freestanding ZrO2 membrane with (110) faces and 6 cation layers, derived from the tetragonal P42/nmc polymorph, both surfaces with 1 × (2 F in place of one O) per 26 Å² cell each, indexed to a 3.6 Å × 3.6 Å × 5.2 Å cell | HSE06 on r²SCAN+rVV10 geometries (remark: not checked against measurements; it may have no barrier to the lower form; only metastable; the k-mesh can miss a band edge) | electron affinity (EA) from the bulk conduction band minimum, higher-vacuum-level face: 3.62 eV | electron affinity χ of the lower-E_vac face, referenced to the bulk conduction band minimum: 3.57 eV
unsupported 6-cation-layer HfO2 (100) slab cleaved from the antipolar Pbca phase, top and bottom surfaces each with 2 additional O bonded as peroxide per 26 Å² in-plane cell, indices in the 10.0 × 5.2 × 5.0 Å basis | r²SCAN+rVV10 (remark: not checked against measurements; the k-mesh can miss a band edge) | electron affinity (EA) from the bulk conduction band minimum, higher-vacuum-level face: 4.79 eV | electron affinity χ of the lower-E_vac face, referenced to the bulk conduction band minimum: 3.47 eV